* Cs2Zn2Cl3Br3 (space group P-6m2): PBE electron band mass 0.37 m₀
* ordered Ge₀.₂Si₀.₈ (space group R3m), -1% [0001] uniaxial strain: GFN1-xTB (tight binding) mean atomic volume 22.3 Å³/atom
* SnMoSe₄, sheet: PBE near-Fermi-level density of states (DOS, window half-width ≈ 0.2 eV) 0.356 states/eV per atom
* ordered In₀.₇₅Ga₀.₂₅As (space group P3m1): MACE-MPA-0 (machine-learned potential) c44 21.30 GPa, Poisson's ratio (Voigt–Reuss–Hill average) 0.305, theoretical Vickers hardness (Hv, empirical model) 3.559 GPa, polycrystalline longitudinal elastic wave velocity vl 4.012 km/s, polycrystalline transverse sound velocity 2.124 km/s, elastic Debye temperature θD 231.8 K
* WS₂, sheet, under an in-plane biaxial strain of +1.2%: GFN1-xTB (tight binding) total energy per atom referenced to zero strain 3.642 meV per atom, mean in-plane 2D stress (positive = tensile) 1.597 N/m
* WVO₄ (space group P2₁/c): PBE formation energy -2.14 eV/atom
* ScSiGeNbO₈ (space group I4̄m2): r2SCAN electron band mass 2.49 m₀
* Sm₂Cr₃Sn₄ (space group Cmce): PBE formation energy -0.17 eV/atom